Q: What does MACE-MPA-0 (machine-learned potential) give for InAlN2 (P3m1)?
A: The volume is 13.2 Å3/atom.

Q: What does MACE-MPA-0 (machine-learned potential) give for Sr2TiNbO6 (P4/mmm) (+2.4% biaxial strain in the (110) plane, other dimensions held)?
A: The E_strain is 17.47 meV atom⁻¹ and the avg. in-plane stress (+ = tension) is 8.437 GPa.

Task: estimate the PBEsol result for RhCo (P-6m2) (+2% biaxial strain in the (0001) plane).
Answer: electronic density of states near the Fermi level (within about 0.2 eV) 1.162 states/eV per atom, mean magnitude of the group velocity on the Fermi surface 3.394 10⁵ m/s, spin polarisation of the electronic states near the Fermi level -17.94 % and largest local magnetic moment (spin contribution) 1.996 μB

Task: estimate the PET-MAD-S 1.6 (machine-learned potential) result for ordered W0.5Mo0.5N (P63/mmc, hexagonal) (+1.6% (0001) biaxial strain, out-of-plane dimension fixed).
Answer: E_strain 10.76 meV atom⁻¹ and avg. in-plane stress (+ = tension) 10.40 GPa

Task: estimate the PBE+D3(BJ) result for ordered MoS0.5SeTe0.5 (P3m1, trigonal) (+6.75% [11-20]/[0001] shear strain).
Answer: E_strain 5.564 meV atom⁻¹ and tangential stress 1.118 GPa

Q: What does PBEsol give for CdZn2S2Se (P3m1) (-1.2% biaxial strain in the (0001) plane)?
A: The hole conductivity effective mass (directional harmonic mean) is 0.293 m_0, the E_strain is 2.661 meV atom⁻¹ and the avg. in-plane stress (+ = tension) is -1.450 GPa.

Task: estimate the PBEsol result for cubic PbZrO3 (Pm-3m).
Answer: Poisson's ratio from the Hill-averaged bulk and shear moduli 0.292, polycrystalline P-wave velocity 5.880 km s⁻¹, transverse sound velocity v_t of the polycrystalline aggregate 3.190 km s⁻¹ and θ_D^el 437.3 K

Q: What does PBEsol give for CuInTe2 (R3m, rhombohedral) (+1.6% biaxial strain parallel to (0001))?
A: The electronic density of states near the Fermi level (within about 0.2 eV) is 0.126 states/eV per atom, the E_strain is 4.086 meV atom⁻¹, the avg. in-plane stress (+ = tension) is 1.480 GPa and the mean magnitude of the group velocity on the Fermi surface is 3.881 10⁵ m/s.

Task: estimate the GW (G0W0 from PBE) result for ordered PbZr0.5Ti0.5O3 (R3m, rhombohedral).
Answer: calculated E_gap 3.88 eV

Q: What does LDA give for InGaAlN3 (P3m1)?
A: The bulk modulus B_0 is 176 GPa.

Task: estimate the PBEsol result for ordered NaBr0.75Cl0.25 (Pm-3m, cubic) (at p = 1 GPa) (remark: without LO-TO splitting).
Answer: highest-frequency Γ mode without LO–TO splitting 181 cm-1

Task: estimate the SCAN result for TiTaVSi6 (P2) (-2% biaxial strain in the (001) plane).
Answer: calculated E_gap 0.00 eV

Task: estimate the rev-vdW-DF2 result for InScZnO4 (R3m, rhombohedral) (at p = 4 GPa).
Answer: calculated E_gap 1.94 eV

Q: What does PBE give for Y2CdP2Br2 (R3m, rhombohedral)?
A: The formation energy per atom is -1.20 eV per atom.

Task: estimate the SevenNet-0 (machine-learned potential) result for SrZrGaSb (Amm2, orthorhombic) (+1% [100] uniaxial strain) (remark: doubtful: it relaxed to a cell whose proportions differ from the given one's by over 8%).
Answer: E_strain 0.349 meV atom⁻¹ and σ (uniaxial, tension positive) 0.394 GPa

Q: What does PBEsol give for ordered NaMnP0.5As0.5 (P4mm, tetragonal) (nonmagnetic calculation)?
A: The electronic density of states near the Fermi level (within about 0.4 eV) is 0.952 states/eV per atom and the energy difference ΔE with respect to the ferromagnetically initialised state is 147.8 meV per Mn atom.